{"formula": "O vacancy filled by one H in amorphous InGaZnO4", "case": "average of 5 sites, each surrounded by 2 Ga + 1 Zn", "xc": "HSE06", "remark": "a learned potential made the glass; not checked against measurements; the RPA puts such levels lower in energy; leaves out sites that trap nothing; some of its traps are shallow in r2SCAN, and may ionise in a larger cell", "E_CBM - E(+/-) [eV]": -0.76, "depth of the ε(+1/-1) transition level below the CBM, after any downhill hop at each charge [eV]": -0.78}
{"formula": "zircon-type HfSiO4", "case": "aluminum substitutional on silicon, charge +1, spin 1, about C2 symmetry, nucleus: Hf with 8 O at 2.05 to 2.29 Å, 2.19 Å from the atom with the most spin, mean of 2 alike", "xc": "HSE06", "remark": "a lower, rearranged state exists; the isotropic part lacks core polarization", "smallest-magnitude principal value of the ¹⁷⁷Hf hyperfine tensor [MHz]": -6.67, "hafnium-177 hyperfine interaction tensor eigenvalue with the middle absolute value [MHz]": -6.86, "¹⁷⁷Hf A-tensor eigenvalue of largest magnitude [MHz]": -7.87}
{"formula": "gaseous TiOI", "case": "name: iodooxotitanium", "xc": "PBE0-D3(BJ)//ωB97X-D3(BJ)", "remark": "not checked against measurements; probably a little low, as the bonds to iodine come out too short", "VDE (anion) [eV]": 1.72}
{"formula": "rutile TiO2", "case": "(001) film strained 25% of the way to the lattice of WO2, space group I-4, the ideal rutile cell's axes a ≤ b, single domain at 0 K and fixed strain", "xc": "r²SCAN+rVV10 with PBEsol's Born charges and ε∞", "remark": "this method missed its lab check; its symmetry isn't settled; undoped rutile TiO2 comes out much too soft", "mean static dielectric constant ε_0": 221, "static k value in the film thickness direction": 319, "static dielectric constant ε_0 in the a direction": 172, "static permittivity ε_b": 172, "c-axis static κ": 319}
{"formula": "amorphous In-Zn-O with In:Zn = 1:1", "case": "O atom (of a hydroxyl; neighbours Zn at 1.97 Å (which has 4 O), Zn at 2.06 Å (4 O), Zn at 2.46 Å (5 O); H at 1.024 Å; 1.02 Å from the defect) at interstitial H (charge +1; as a hydroxyl; nearest metals Zn at 2.2 Å, Zn at 2.3 Å, In at 2.4 Å, Zn at 2.8 Å and In at 2.9 Å)", "xc": "r²SCAN", "remark": "such values missed their lab check; a learned potential made the glass", "C_Q(¹⁷O) [MHz]": 3.04, "asymmetry η_Q of the quadrupole coupling tensor": 0.62}
{"formula": "gaseous LaCl2I", "case": "name: dichloroiodolanthanum", "xc": "PBE0-D3(BJ)//ωB97X-D3(BJ)", "vertical IE [eV]": 9.60}
{"formula": "2H-MoS2", "case": "silicon substitutional on molybdenum", "xc": "r²SCAN+rVV10 with HSE06 band edges", "highest stable charge q [e]": 0.00, "lowest stable defect charge state [e]": -2}
{"formula": "In2O3 with an amorphous structure", "case": "In atom (with a share of the trapped electrons; neighbours O at 2.12, 2.16, 2.21, 2.35 and 2.63 Å; nearest metal In at 3.11 Å; 2.0 Å from the defect) at an O vacancy (charge 0; the missing O was bonded to 4 In; nearest metals In at 2.0 Å, In at 2.0 Å, In at 2.4 Å, In at 2.7 Å and In at 4.0 Å)", "xc": "HSE06 on r²SCAN geometries", "remark": "such values missed their lab check, which had only other elements; a learned potential made the glass; it may ionize in a larger cell", "¹¹⁵In quadrupolar coupling constant C_Q [MHz]": -160, "asymmetry η_Q of the quadrupole coupling tensor": 0.59}
{"formula": "atomic N adsorbed on Mo/N-terminated β-Mo2N(001)", "xc": "rev-vdW-DF2", "q_Bader(ads) [e]": -1.25, "work-function difference between the surface with and without the adsorbate, one adsorbate per 1.08 nm² [eV]": 0.07, "wavenumber of the stiffest harmonic adsorbate mode [cm⁻¹]": 423}
{"formula": "OH-terminated α-cristobalite SiO2(101) with 4.9 single Si-OH groups per nm²", "case": "band of the bend of OH bonded to Si (mixed with the motion of the slab's own bonds; the 3rd highest in wavenumber of 3 such; one mode per cell) at the reacting site after the step O-H* + HfCp(NMe2)3 → O-Hf(C5H5)(NMe2)2* + HNMe2, cell area 1.6 nm²", "xc": "rev-vdW-DF2", "remark": "such values missed their lab check in r2SCAN+rVV10; the product may have lower forms", "harmonic vibrational frequency [cm⁻¹]": 977}
{"formula": "As2Se3", "sg": "C2/m", "case": "oxygen interstitial", "xc": "HSE06", "remark": "a lower state may be missing; this method missed its lab check", "E(0/2-) - E_VBM [eV]": 0.56, "E_CBM - E(0/2-) [eV]": 0.46}
{"formula": "0°-aligned SnS2-on-GaS heterobilayer in the AbbA CaB registry", "case": "stacking sequence read from the bottom up, capital letters denote anions, lattice-matched by strain", "xc": "r²SCAN+rVV10", "remark": "not checked against measurements", "energy of the top of the valence band measured from the vacuum level on the upper side, at 0.24 of the distance from Γ to K [eV]": -6.346, "layer 1 contribution to the VBM (layers counted from the bottom) [%]": 93, "layer 2 contribution to the VBM (layers counted from the bottom) [%]": 7, "vacuum-aligned CBM at M (top-side vacuum reference) [eV]": -5.133, "proportion of the conduction-band-edge state localised in layer 1 from the bottom [%]": 1, "proportion of the conduction-band-edge state localised in layer 2 from the bottom [%]": 99}
{"formula": "pair of neutral H and Rh atoms in vacuum", "case": "lowest state found, referenced to the free atoms", "xc": "scalar-relativistic ωB97M-V", "remark": "not checked against measurements", "E_int at R = 0.25 Å [eV]": 591.2, "E_int at R = 0.3 Å [eV]": 406.5, "E_int at R = 0.35 Å [eV]": 286.6, "E_int at R = 0.4 Å [eV]": 204.2, "E_int at R = 0.45 Å [eV]": 146.5, "E_int at R = 0.5 Å [eV]": 106.0}
{"formula": "Si0.5Ge0.5(100), with OH on each dimer's Si and H on its Ge, on alternate sides of the row", "case": "recoil ejection of H from the surface, PKA: outermost H with 1 H–O bond to the surface, direction: outward normal, cell: 1.22 nm², temperature: 0 K", "xc": "r²SCAN molecular dynamics", "remark": "not checked against measurements", "minimum recoil kinetic energy needed to escape the surface [eV]": 5.10, "ratio of threshold recoil energy to frozen-atom removal energy": 1.15}
{"formula": "SiO2 layer on Si(001) (model no. 2)", "case": "Si dangling bond (backed by three Si, a model of the Pb1 centre) near the interface, 1.1 Å into the Si from interface 2, total charge +1, reaction: Si-H + H in a bond of the channel → bare Si + H2", "xc": "r²SCAN", "remark": "one path at one site in one model; the same calculation in HSE06 missed its lab check", "forward energy barrier [eV]": 0.87, "backward barrier [eV]": 0.51, "total-energy change from initial to final state [eV]": 0.37}
{"formula": "gas-phase dissociative ionization e⁻ + SiMe3(NMe2) → SiMe2(NMe2)⁺ + CH3 + 2 e⁻", "xc": "B2GP-PLYP-D3(BJ)//ωB97X-D3(BJ)", "remark": "not checked against measurements", "thermochemical threshold at 0 K [eV]": 9.13}
{"formula": "amorphous In-Ga-O with In:Ga = 3:1", "case": "Ga atom (bonded to 4 O at 1.82 to 1.89 Å), non-defective cell, melt-quench realization 3", "xc": "r²SCAN with semicore states", "remark": "such values missed their lab check; a learned potential made the glass", "⁷¹Ga quadrupole coupling constant (C_Q) [MHz]": 22.6}
{"formula": "Si-site Cl at the commensurate B20 CoSi(001)/TiN(111) heterointerface, Ti-terminated on the TiN side", "case": "solute substitution for Si at a distance of 0.4 Å from the interface plane, one solute per 1.15 nm², 6:15 surface-cell coincidence, 0° rotation, strain on TiN 1.5% and -2.4%", "xc": "r²SCAN", "remark": "not checked against measurements; an idealized interface, with no sites tried inside the TiN; may not be fully relaxed; the host has moments that may be an artifact; the interface was relaxed in a higher electronic state; the solute relaxes over 1 Å off that site", "ΔE_seg from a substitutional site in bulk CoSi (negative = attractive) [eV]": -2.11}
{"formula": "zincblende ZnSe", "sg": "F-43m", "case": "sodium interstitial", "xc": "r²SCAN", "Bader charge of the Na atom in charge state +1 [e]": 0.81}
{"formula": "a free-standing (010) film of 4 cation layers cut from polar orthorhombic (Pmn21) HfO2", "case": "indexed on a 3.4 × 5.1 × 3.8 Å cell, bare", "xc": "HSE06 on r²SCAN+rVV10 geometries", "remark": "this method missed its lab check; the k-mesh can miss a band edge", "ionization energy from the bulk VBM averaged over both surfaces [eV]": 9.19}
{"formula": "rutile TiO2 codoped with 1 La_Ti and 1 F_O per 16 f.u.", "case": "most stable ordering identified (Cm), optimized at zero stress, undistorted rutile axes labeled so that a ≤ b", "xc": "LDA", "remark": "the same calculation in r2SCAN+rVV10 missed its lab check; the rutile cell is partly reconstructed; the rutile cell can't hold a distortion that may lower it; the cell is polar, so this may be a frozen ferroelectric's response; undoped rutile TiO2 comes out much too soft", "a-axis soft-mode frequency [cm⁻¹]": 65, "ω_soft (E ∥ b) [cm⁻¹]": 65, "soft-mode frequency along the c axis [cm⁻¹]": 67, "relative contribution of the soft mode to the lattice dielectric constant along a": 0.19, "relative contribution of the soft mode to the lattice dielectric constant along b": 0.16, "soft-mode fraction of the ionic dielectric constant along c": 0.36}
{"formula": "gas-phase reaction MoCpMe(CO)3 + NH3 → MoCp(NH2)(CO)3 + CH4", "xc": "CCSD(T)//PBE0-D3(BJ)", "remark": "not checked against measurements", "enthalpy change of the reaction at 298 K [kJ mol⁻¹]": -2.6}
{"formula": "Ta(NH)Br2 adsorbed on N-terminated ε-TaN(10-11)", "xc": "RPBE//rev-vdW-DF2", "remark": "the same calculation in rev-vdW-DF2 missed its lab check", "energy of formation from Ta(s), HBr(g), NH3(g) and H2(g) [eV]": -4.58}
{"formula": "MnP-type ZrTe", "sg": "Pnma", "case": "r2SCAN structure, axes b < c < a", "xc": "r²SCAN with spin–orbit coupling + Boltzmann transport with a constant mean free path", "remark": "not checked against measurements", "[ρ(B) − ρ(0)]/ρ(0) (orbital, B ⊥ J, mean of three axes, Bλ = 100 T nm) [%]": 3.0, "[ρ(B) − ρ(0)]/ρ(0) (orbital, B ⊥ J, mean of three axes, Bλ = 1000 T nm) [%]": 92, "three-axis-averaged longitudinal orbital magnetoresistance at Bλ = 100 T·nm [%]": 0.91, "three-axis-averaged longitudinal orbital magnetoresistance at Bλ = 1000 T·nm [%]": 20}
{"formula": "NH2 adsorbed on AlN(0001), with NH2 on three in four of the top Al atoms and NH3 on the rest", "case": "1.00 intact molecules per nm²", "xc": "ωB97M-V//r²SCAN+rVV10", "remark": "not checked against measurements; the slab has an unscreened polarization field", "adsorption energy (negative if bound) [eV]": -0.16}
{"formula": "Cu_Ta substitutional defect in amorphous Ta2N", "case": "average over sites", "xc": "r²SCAN", "remark": "not checked against measurements; a learned potential made the glass; some hops differ from the host atom's; only 1 site gave a value; sites were chosen for an easy hop of the host's atom", "impurity–vacancy binding energy with a neighboring V_Ta (positive values mean attraction) [eV]": -0.13, "activation energy of the vacancy hop relative to that of Ta itself (difference in barriers minus vacancy binding) [eV]": -0.32}
{"formula": "Ru(cyclo[C(CHCH3)CHCHCHCH]) adsorbed on Ru(0001)", "xc": "r²SCAN+rVV10//rev-vdW-DF2", "remark": "the same calculation in rev-vdW-DF2 missed its lab check", "energy of formation from Ru(s), CH4(g) and H2(g) [eV]": 7.00}
{"formula": "gaseous IrOCl4", "case": "name: tetrachlorooxoiridium", "xc": "CCSD(T)//ωB97X-D3(BJ)", "remark": "not checked against measurements; spin-contaminated", "VDE (anion) [eV]": 4.97}
{"formula": "CH3CHCH* → CH3CCH* + H* on Hf/N-terminated HfN(100)", "xc": "rev-vdW-DF2", "remark": "not checked against measurements; the program warned about an electronic state", "energy change of the surface reaction, each species adsorbed on its own [eV]": 0.38}
{"formula": "gas-phase dissociation AlBr3(SMe2) → AlBr3 + Me2S", "xc": "PBE0-D3(BJ)//ωB97X-D3(BJ)", "remark": "not checked against measurements", "bond dissociation energy (BDE) at 0 K [eV]": 1.34}
{"formula": "Fd-3m Si_(1−x)Bi_x with x = 0.781% (3.9×10²⁰ substitutional Bi atoms per cm³)", "case": "neutral dopants in a periodic supercell, undoped r2SCAN lattice parameters, without SOC", "xc": "LAK on r²SCAN geometries", "remark": "the same calculation in HSE06 missed its lab check", "m*_opt (undoped host, rigid bands, same electron concentration) [mₑ]": 0.341, "unscreened free-carrier plasma energy from rigid filling of the undoped host's conduction bands to the same electron concentration [eV]": 1.25}
{"formula": "gas-phase dissociative ionization e⁻ + ZnCl2(py) → ZnCl(py)⁺ + Cl + 2 e⁻", "case": "py: pyridine", "xc": "B2GP-PLYP-D3(BJ)//ωB97X-D3(BJ)", "remark": "not checked against measurements", "thermochemical threshold at 0 K [eV]": 10.26}